DFT results

| crystal | symmetry | case | method | remark | result |
|---|---|---|---|---|---|
| CuZn3InS5 | P1 | - | DFT-r2SCAN | - | lattice constant a 6.320 Å; unit-cell edge length b 6.657 Å; cell parameter along the c axis 10.17 Å |
| CaVB4 | P6/mmm | - | DFT-PBEsol | - | elastic modulus C33 369.1 GPa; elastic modulus C44 164.6 GPa; ν (Hill average) 0.132; longitudinal sound velocity vl (polycrystalline) 10.61 km/s; polycrystalline transverse sound velocity 6.906 km/s; ΘD (elastic) 1063 K |
| BaFeP | P4/nmm | - | PBEsol+DMFT | - | maximum long-time d-shell magnetic moment in the paramagnetic phase 0.258 μ_B; largest instantaneous d-electron local moment 1.698 μ_B |
| La3Y12Sc | P4/mmm | Ba substituting for La (site 2 of 2), 1 in 6 | DFT-PBEsol | - | lattice constant a 5.015 Å; cell parameter along the c axis 20.01 Å; average distance from the dopant site to its 12 nearest neighbors 3.616 Å; change in average atomic volume 0.996 % |
| Sc2RuBi | P4/mmm | - | DFT-PBEsol | - | computed band gap Eg 0.00 eV |
| Pd3In2As | Cmc21 | (100) surface, 11.6 Å film | DFT-HSE06 | doubtful: it includes the strain energy of another functional's geometry | E_surf 1.07 J m⁻² |
| BaCaSb | P4/nmm | (100) surface, 9.9 Å film | DFT-HSE06 | - | workfunction 2.74 eV |
| V3MnGa2C2 | P3m1 | Ni(Mn), 1 in 4 | DFT-r2SCAN | - | lattice constant a 2.921 Å; cell parameter along the c axis 12.65 Å; average distance from the dopant site to its 3 nearest neighbors 2.013 Å; change in average atomic volume -0.370 % |
| In2Ga2P3As | Fmm2 | Al(Ga), 1 in 8 | PBE0 | - | computed largest gap near EF 2.155 eV; computed energy of the lowest unoccupied state relative to the highest occupied state 2.155 eV |
| La2Ir4Sn3Sb | C222 | Ba(La), 1 in 6 | DFT-PBEsol | - | substitution energy 0.91 eV |
| Mg4Rh5Zn | P4/mmm | neutral V(Mg) (8-fold site), 40-atom cell | HISS | - | average DOS within approximately ±0.4 eV of the Fermi level 0.358 states/eV per atom |
| Ba4Ag2N | P21/m | (010) surface, 3.8 Å film | DFT-HSE06 | doubtful: it includes the strain energy of another functional's geometry | E_surf 0.32 J m⁻² |
| Cd5Zn3S8 | P3m1 | neutral V(Zn) (site 3 of 3), 48-atom cell | DFT-r2SCAN | - | average outward displacement of the defect's nearest neighbors 0.131 Å; greatest distance moved by any host atom 0.190 Å |
| AlNbO4 | P21212 | (010) surface, 4.9 Å film | DFT-HSE06 | - | average nearest-neighbor distance 1.823 Å; geometric slab thickness excluding atomic radii 4.077 Å; shortest interatomic contact 1.813 Å |
| CoPtSe4 | - | neutral V(Co) in a sheet, 36-atom cell, from the pure elements | DFT-HSE06 | doubtful: it includes the strain energy of another functional's geometry | E_form 2.03 eV |
| Ta6Mo5Co | Immm | (001) surface, 6.7 Å film | DFT-PBEsol | - | net magnetization 0.07 μB per atom |